Computed values

r2SCAN run on ThNiAs in I4₁md finished: CIE 1976 lightness = 74, redness (a*) = -4, CIE b* = 6, C* (CIELAB color) = 7
r2SCAN run on Mg₇Pd in R-3m finished: g(E_F) = 0.29 per eV per atom
r2SCAN+rVV10 run on Cs₂Ni₂PdS₄ in Fmmm finished: hole effective mass along [100] = 2.8 m_0, hole mass along the b-axis = 4.0 m_0, c-axis hole mass m_h,c = 34 m_0
r2SCAN run on Na₂CrSb₂S₆ in C2/m finished: PDOS(E_F) of chromium 3d orbitals per eV per atom of Cr = 0.21, PDOS(E_F) of antimony 5s orbitals per eV per atom of Sb = 0.33, PDOS(E_F) of antimony 5p orbitals per eV per atom of Sb = 0.022, PDOS(E_F) of sulfur 3p orbitals per eV per atom of S = 0.38